Computed values

MACE-MPA-0 (machine-learned potential) predicts that CoBC in P6̄m2 has a lowest optical phonon frequency at Γ (imaginary shown as negative) of -166.4 cm⁻¹.
GGA-PBE gives Mg₂TiSiO₆ in R3 ((101̄0) in-plane biaxial strain of +1.6%, no out-of-plane cell relaxation) a direction-averaged hole mass m_h (harmonic mean) of 1.661 m0, an elastic strain energy of 5.558 meV/atom and a direction-averaged in-plane stress σ_ip (positive for tension) of 5.929 GPa.
vdW-DF-C09 predicts that Pd₃Co₂NiSi₃ in Pm (using the Pd₃Pt₂NiSi₃ cell parameters) has a magnetic moment per atom of 0.1 μ_B/atom.
r²SCAN predicts that TaNbCo₆ in P6̄m2 (+2.4% uniaxial strain parallel to [0001]) has a DOS within ~0.2 eV of E_F of 0.845 states/eV per atom, an elastic strain energy of 8.031 meV/atom and a σ_uniaxial (tensile > 0) of 9.321 GPa.